Ce2ZrO6 [P-3m1, #164] by DFT (LDA) → calculated smallest direct gap 1.856 eV
Hf3Nb2N5 [R-3m, #166], at 6 GPa by DFT-PBEsol → density of states within about 0.2 eV of the Fermi level 0.339 states/eV per atom